MnCuO₂F₂ (Cmmm)
functional: r2SCAN+rVV10
net magnetization: 0.67 μ_B/atom

Zn₄Zr₅Sc (P4/mmm), (110) facet, thickness t = 4.6 Å
functional: HSE06
WF: 3.65 eV

RbCrSe2 (R3m)
functional: HSE06
largest local magnetic moment (spin contribution): 3.211 μ_B

SnSiC₄N₈ (P4̄3m)
functional: HSE06
theoretical VBM–CBM gap: 5.27 eV

ordered CoGe₀.₂Si₀.₈ (P4/m), (110) facet, thickness t = 4.5 Å
functional: PBEsol
WF: 4.79 eV

Au₂CsP (Cmcm), (010) facet, thickness t = 21.6 Å
functional: PET-MAD-S 1.6 (machine-learned potential)
surface energy per unit area: 0.21 J/m2

FeB-type TiSi (Pnma), (110) surface, 7.9 Å film
functional: HSE06
WF: 3.98 eV

C14 Cr₂Ti (P6₃/mmc), platinum dopant on a chromium site (PtCr) (6-fold site), 1 out of 24
functional: r2SCAN+rVV10
substitutional energy: -1.71 eV